DFT results

Rb$_{2}$AlGaSe$_{3}$S (No. 1) by PBEsol → longitudinal speed of sound in a polycrystal 2.633 km/s, transverse speed of sound in a polycrystal 1.436 km/s, elastic Debye temperature 153.1 K